PBE predicts that PtPb₄(0 0 1) (Ccce) (6.7 Å thick layer) (remark: doubtful) has a density of states within about 0.2 eV of the Fermi level of 0.636 states/eV per atom.
PBEsol predicts that Hf₄Ni₄PbSi₃ (P-43m) has a computed widest gap near the Fermi level of 0.564 eV and a computed gap between filled and empty levels of 0.564 eV.
r2SCAN gives bcc chromium(1 1 1) (5.7 Å thick layer) (remark: doubtful) a density of states within about 0.2 eV of the Fermi level of 1.048 states/eV per atom.
PBEsol predicts that Hf₅Zr (P-6m2) has a density of states within about 0.2 eV of the Fermi level of 0.823 states/eV per atom, a shear modulus (Hill average) of 52.35 GPa, a Young's modulus (Hill average) of 135.7 GPa, an elastic constant C11 of 181.5 GPa, an elastic constant C12 of 72.40 GPa and an elastic constant C13 of 72.55 GPa.